Compound; Symmetry; Case; Theory; Remark; Electron affinity [eV]; measured
double perovskite strontium yttrium tantalate; -; (010) face, d_slab = 5.9 Å; PBEsol; -; 1.82; -
RhPoAt; C2/m; two-dimensional structure, 3-layer; HSE06+D3(BJ); -; 4.00; -
BiSb3S3Te3; Pm; sheet, 1 layer; rVV10; doubtful; 4.77; -
Cd4BeTe5; Imm2; (100) face, d_slab = 4.4 Å; PBEsol; -; 3.27; -
TlCaSbCl6; P312; (11-20) face, d_slab = 10.5 Å; HSEsol; -; 3.36; -
In3BiSb2Te9; Cm; two-dimensional structure, 2-layer; r²SCAN+rVV10+SOC; doubtful; 4.96; -
InSiS3; C2/m; two-dimensional structure, 1L; rev-vdW-DF2; -; 4.71; -
CoCaTeO5; C2/c; (010) face, d_slab = 9.2 Å; r²SCAN; -; 4.37; -
zinc telluride; P4_2/mnm; (100) face, d_slab = 7.4 Å; LDA; -; 4.76; ZnTe (cubic, F-43m): electron affinity 3.5 eV
Ge6SnSe8; -; point defect V(Se)^0 (next to 2 Ge and 1 Sn) in a sheet, supercell of 30 atoms; GAM; -; 4.22; -
sodium carbide; Immm; (010) face, d_slab = 16.2 Å; HSE12; -; 1.53; -
Ni4ZnO5; Immm; (001) surface, 7.3 Å film; HSE06; "not the ground state; doubtful"; 3.51; -
CdTe; Pbca; (010) surface, 13.8 Å film; HSE06; -; 3.70; CdTe (F-43m): electron affinity 4.28 eV (p-type)
ordered BiSbSe1.5Te1.5; P2/m; two-dimensional structure, 2-layer; SG4; -; 4.79; -
Ca4BiTe2Br; I4/mmm; (100) surface, 15.7 Å film; PBEsol; -; 2.96; -
Cs2CaClI3; Immm; (100) surface, 10.7 Å film; mBEEF; -; 1.44; -
manganese(II) fluorosulfate; P-3; two-dimensional structure, 1L; r²SCAN+rVV10; -; 2.30; -
ZnAlPS; R3m; (11-20) surface, 9.6 Å film; mTASK; -; 3.14; -
In2CaSr2As4; C2/m; (110) face, d_slab = 8.1 Å; LDA; -; 4.43; -
Mo2SSe2Te; -; Sb substituting for Te in a sheet, 12.5% Sb; PBEsol; doubtful; 5.09; -
AgCs3F4; Immm; (100) face, d_slab = 6.0 Å; WC; -; 1.11; -
ordered Mg0.5Hg0.5Te; I-42d; (110) face, d_slab = 13.7 Å; HSE06; -; 3.82; -
MgBa2F6; -; slab model of the (100) surface, thickness ≈ 8 Å, indices referred to the ordered cell, Cl substituted for the outermost F; PBEsol; -; 1.92; -
Cd3S2Te; Fdd2; (010) surface, 19.2 Å film; LDA; -; 4.79; -